* hydroxylated rutile SnO2(110), with 4.7 terminal OH and 4.7 bridging OH per nm², ordered monolayer of the aminosilane C8H21NSi (O-H* + R-SiMe2(NMe2) → O-SiMe2R* + HNMe2, R = butyl), 3.11 molecules/nm², 2 per cell: BEEF-vdW on rev-vdW-DF2 geometries (remark: not checked against measurements; sensitive to the slab's thickness) reaction energy per molecule relative to the uncoated surface and gas-phase molecules (negative = favorable) -0.28 eV